DFT results

CoZr<sub>2</sub>Si in Pmc2<sub>1</sub>, #26, (010) face, slab thickness = 15.9 Å by r2SCAN meta-GGA -> mean density of states in a window of roughly ±0.2 eV centred on E<sub>F</sub> 0.990 states/eV per atom
ReZrSe<sub>4</sub> in C2/m, #12, sheet, number of layers: 2 by r2SCAN+rVV10 (remark: doubtful: the cells may differ in a second way, such as a distortion that only some of them made, so their differences needn't come from the stated change) -> mean density of states in a window of roughly ±0.2 eV centred on E<sub>F</sub> 0.356 states/eV per atom
RhIr<sub>2</sub> in Immm, #71, (001) face, slab thickness = 12.1 Å by v2-sregTM -> mean density of states in a window of roughly ±0.2 eV centred on E<sub>F</sub> 1.374 states/eV per atom
HfTi3Mn2 in P4/mmm, (101) surface, 11.4 Å film by DFT (PBEsol) -> mean density of states in a window of roughly ±0.2 eV centred on E<sub>F</sub> 1.044 states/eV per atom, spin polarisation of the electronic states near the Fermi level -14.96 %, largest local spin magnetic moment μ<sub>spin</sub> 2.942 μB
PtB, (100) film, ~8 Å thick by r2SCAN meta-GGA -> mean density of states in a window of roughly ±0.2 eV centred on E<sub>F</sub> 0.438 states/eV per atom
GaIrYLa, (010) film, film thickness ~10 Å, plane indexed on the ordered lattice, Al replacing the outermost Ga atoms by r2SCAN meta-GGA -> mean density of states in a window of roughly ±0.2 eV centred on E<sub>F</sub> 0.790 states/eV per atom
Al<sub>5</sub>CuRu<sub>4</sub> in P4/m, #83, (110) face, slab thickness = 9.3 Å by r2SCAN+SOC -> mean density of states in a window of roughly ±0.2 eV centred on E<sub>F</sub> 0.588 states/eV per atom
Rh<sub>3</sub>TiHf<sub>2</sub> in P4/mmm, #123 by HSE06 hybrid DFT -> mean density of states in a window of roughly ±0.2 eV centred on E<sub>F</sub> 0.651 states/eV per atom
Ti4CuAl3 in R3m, (11-20) surface, 7.1 Å film by DFT (PBEsol) -> mean density of states in a window of roughly ±0.2 eV centred on E<sub>F</sub> 1.031 states/eV per atom
AgAuZr<sub>4</sub> in P4/mmm, #123, (110) face, slab thickness = 4.6 Å by r2SCAN+D3(BJ) -> mean density of states in a window of roughly ±0.2 eV centred on E<sub>F</sub> 1.228 states/eV per atom
Ga<sub>2</sub>Au<sub>2</sub>Ba in I4/mmm, #139, (100) face, slab thickness = 9.1 Å by r2SCAN meta-GGA -> mean density of states in a window of roughly ±0.2 eV centred on E<sub>F</sub> 0.647 states/eV per atom
ScRuPtSn in I-4m2, (100) surface, 10.7 Å film by optB88-vdW -> mean density of states in a window of roughly ±0.2 eV centred on E<sub>F</sub> 0.521 states/eV per atom
Rh2Ge in Pnma, (100) surface, 8.1 Å film by r2SCAN meta-GGA -> mean density of states in a window of roughly ±0.2 eV centred on E<sub>F</sub> 0.755 states/eV per atom
InMg<sub>2</sub>Ba<sub>6</sub> in Fmmm, #69, (100) face, slab thickness = 12.1 Å by HSE06 hybrid DFT -> mean density of states in a window of roughly ±0.2 eV centred on E<sub>F</sub> 0.880 states/eV per atom
CrP<sub>2</sub>, (100) film, thickness ~7 Å, Mo replacing the outermost Cr atoms by BEEF-vdW -> mean density of states in a window of roughly ±0.2 eV centred on E<sub>F</sub> 0.535 states/eV per atom
Mo<sub>4</sub>Ti in R-3m, #166, (10-11) face, slab thickness = 11.0 Å by DFT (PBEsol) -> mean density of states in a window of roughly ±0.2 eV centred on E<sub>F</sub> 0.845 states/eV per atom
AlAuCaSr in Amm2, #38, (110) face, slab thickness = 7.8 Å by DFT (PBEsol) -> mean density of states in a window of roughly ±0.2 eV centred on E<sub>F</sub> 0.750 states/eV per atom
Ni<sub>5</sub>Pd<sub>2</sub>Pt<sub>2</sub> in C2/m, #12 by HISS (remark: doubtful: the cells may be in different spin or electronic states, so their differences needn't come from the stated change) -> mean density of states in a window of roughly ±0.2 eV centred on E<sub>F</sub> 0.247 states/eV per atom, spin polarisation of the electronic states near the Fermi level -16.45 %, largest local spin magnetic moment μ<sub>spin</sub> 1.219 μB
PtMoHf<sub>2</sub>Si<sub>2</sub> in Pmn2<sub>1</sub>, #31, (110) face, slab thickness = 9.7 Å by DFT (PBEsol) -> mean density of states in a window of roughly ±0.2 eV centred on E<sub>F</sub> 0.751 states/eV per atom
Cu<sub>5</sub>Ge in C2/m, #12, (100) face, slab thickness = 15.3 Å by HSE06 hybrid DFT -> mean density of states in a window of roughly ±0.2 eV centred on E<sub>F</sub> 0.196 states/eV per atom
Co<sub>5</sub>Fe<sub>4</sub> in I4/mmm, #139 by EV93 -> mean density of states in a window of roughly ±0.2 eV centred on E<sub>F</sub> 0.765 states/eV per atom, spin polarisation of the electronic states near the Fermi level -64.94 %, largest local spin magnetic moment μ<sub>spin</sub> 2.733 μB
BaPtZn in P-6m2 by r2SCAN+SOC -> mean density of states in a window of roughly ±0.2 eV centred on E<sub>F</sub> 0.375 states/eV per atom, Fermi velocity averaged over the Fermi surface 5.249 10⁵ m/s
BaCuBi in P-6m2, (11-20) surface, 11.6 Å film by DFT (PBEsol) -> mean density of states in a window of roughly ±0.2 eV centred on E<sub>F</sub> 0.166 states/eV per atom
CuTiSb in I4/mmm, #139, (001) face, slab thickness = 13.4 Å by DFT-LDA -> mean density of states in a window of roughly ±0.2 eV centred on E<sub>F</sub> 0.720 states/eV per atom
NiThSi in I4<sub>1</sub>md, #109, (110) face, slab thickness = 10.0 Å by r2SCAN+rVV10 -> mean density of states in a window of roughly ±0.2 eV centred on E<sub>F</sub> 0.873 states/eV per atom
LaCo2 in P6/mmm, (11-20) surface, 7.8 Å film by HSE06 hybrid DFT (remark: doubtful: the cells may be in different spin or electronic states, so their differences needn't come from the stated change) -> mean density of states in a window of roughly ±0.2 eV centred on E<sub>F</sub> 0.365 states/eV per atom, spin polarisation of the electronic states near the Fermi level 39.69 %, largest local spin magnetic moment μ<sub>spin</sub> 1.999 μB
Al<sub>2</sub>GaAuLa, (100) film, ~9 Å thick ({100} of the parent tetragonal lattice), outermost Al replaced by In by r2SCAN meta-GGA -> mean density of states in a window of roughly ±0.2 eV centred on E<sub>F</sub> 0.526 states/eV per atom
ScPdAuZn in F-43m, (110) surface, 9.0 Å film by DFT-LDA (remark: doubtful: the k-mesh, or the interpolation on it, may be too coarse) -> mean density of states in a window of roughly ±0.2 eV centred on E<sub>F</sub> 0.508 states/eV per atom
SnSeTe in C2/m, #12, (100) face, slab thickness = 11.6 Å by HSE06 hybrid DFT (remark: doubtful: the cell's symmetry or starting geometry may have kept it from a lower structure) -> mean density of states in a window of roughly ±0.2 eV centred on E<sub>F</sub> 0.361 states/eV per atom
Ag<sub>2</sub>Te<sub>2</sub>Se in C2/m, #12 by DFT (PBEsol) -> mean density of states in a window of roughly ±0.2 eV centred on E<sub>F</sub> 0.531 states/eV per atom, Hill shear modulus 6.43 GPa, VRH-averaged elastic modulus E 18.65 GPa, ν (Hill average) 0.451, longitudinal wave speed c<sub>L</sub> in a polycrystal 3.144 km/s, speed of sound (shear waves, polycrystal) 0.942 km/s
V<sub>2</sub>La<sub>3</sub>N<sub>6</sub> in I4/mmm, #139, (101) face, slab thickness = 7.6 Å by DFT (PBEsol) -> mean density of states in a window of roughly ±0.2 eV centred on E<sub>F</sub> 0.311 states/eV per atom
Mo<sub>2</sub>WTaC<sub>4</sub> in P3m1, #156, (11-20) face, slab thickness = 4.4 Å by r2SCAN meta-GGA -> mean density of states in a window of roughly ±0.2 eV centred on E<sub>F</sub> 0.549 states/eV per atom